Calculated properties

| Formula | Space group | Method | Remark | Result |
|---|---|---|---|---|
| monoclinic ThCeRb₂S₄ | P2/m | r2SCAN+rVV10 | - | Ce 5d PDOS at EF (states/eV/Ce atom) 0.98; Ce 4f PDOS at EF (states/eV/Ce atom) 1.39; Th 6d PDOS at EF (states/eV/Th atom) 1.42; Th 5f PDOS at EF (states/eV/Th atom) 0.36; S 3p PDOS at EF (states/eV/S atom) 0.080 |
| Mn2HfTaO8 | Cmmm | r2SCAN+U | metallic, and in good metals electrons carry most of the heat | Pugh's ductility index (B/G) 2.06; compressional wave velocity 6.69 km/s; transverse sound velocity 3.63 km/s; average acoustic velocity 4.05 km/s; Debye temperature TD 542 K; minimum phonon thermal conductivity 1.6 W/(m·K) |
| monoclinic Sn₃InCa₃ | C2/m | r²SCAN | - | mean atoms-in-molecules (AIM) basin volume for Ca 16.2 Å³; mean atoms-in-molecules (AIM) basin volume for In 30.9 Å³; mean atoms-in-molecules (AIM) basin volume for Sn 42.0 Å³ |
| ScTa2Ru5B2 | Cmmm | r²SCAN | - | mean atoms-in-molecules (AIM) basin volume for Sc 10.0 Å³; mean atoms-in-molecules (AIM) basin volume for Ta 12.8 Å³; mean atoms-in-molecules (AIM) basin volume for Ru 16.6 Å³; mean atoms-in-molecules (AIM) basin volume for B 7.7 Å³ |
| rhombohedral Sn₃Co₂ | R3̄c | r²SCAN | - | average volume per atom 19.4 Å³ per atom |
| Ba4Zr3O10 | I4/mmm | r2SCAN shifted to the HSE06 gap | - | real part of the refractive index at 589 nm with the electric field perpendicular to c 2.04; RI at 589 nm (along c) 2.06 |
| monoclinic CdHgSe₂ | Cm | HSE06 | - | calculated bandgap 0.67 eV |
| orthorhombic Bi₂PdBa₃ | Pnma | r2SCAN+rVV10 | - | heat of formation -1.05 eV atom⁻¹ |
| monoclinic NpScBa₂S₆ | P2₁/c | r2SCAN+rVV10 shifted to the HSE06 gap | - | long-wavelength index of refraction 2.68; ε∞ 7.20; real part of the complex refractive index at 589 nm 3.10; long-wavelength birefringence 0.062; Δn(589 nm) 0.270; energy at which direct absorption first reaches 1 per micrometre 1.60 eV |
| rhombohedral Zr₂SbAs | R3m | r²SCAN | - | mean atoms-in-molecules (AIM) basin volume for Zr 15.7 Å³; mean atoms-in-molecules (AIM) basin volume for Sb 32.1 Å³; mean atoms-in-molecules (AIM) basin volume for As 26.1 Å³ |
| rhombohedral Y₈Ge₃SbTe₄ | R3̄m | r2SCAN+rVV10 | - | Y 4d PDOS at EF (states/eV/Y atom) 0.26; Ge 4s PDOS at EF (states/eV/Ge atom) 0.001; Ge 4p PDOS at EF (states/eV/Ge atom) 0.063; Sb 5s PDOS at EF (states/eV/Sb atom) 0.001; Sb 5p PDOS at EF (states/eV/Sb atom) 0.046; Te 5s PDOS at EF (states/eV/Te atom) 0.001 |
| orthorhombic ZnEuH₄ | Pnma | r²SCAN | - | Nv at room temperature 1.5e+21 per cm³; energy separation to the next valence band of the same spin 0.00 eV; ΔE to VB top of opposite spin 2.50 eV |
| monoclinic PdS₂ | C2/m | r2SCAN + spin-orbit coupling | - | energy separation of the spin-split valence bands 0.00 meV; α (VB spin splitting) 0.00 eV Å; SOC-induced conduction-band spin splitting 0.00 meV; coefficient α of the linear-in-k spin splitting in the conduction band 0.00 eV Å |
| monoclinic WMg₂AgO₆ | P2₁/c | r²SCAN | - | effective mass of electrons at an angle of 4° to the crystallographic a axis 1.4 m_0; conduction-band effective mass along b 2.3 m_0; electron effective mass along a direction 4° from the reciprocal axis c* 17 m_0 |
| tetragonal IrNiHf₄ | I422 | r²SCAN | - | net spin moment μS from a spin-orbit calculation 0.00 μB per formula unit |
| orthorhombic ZnCa₂SrO₄ | Cmcm | r2SCAN shifted to the HSE06 gap | - | refractive index along the a axis at 589 nm 1.90; refractive index for 589 nm light polarised parallel to the b-axis 1.89; RI at 589 nm (along c) 1.87 |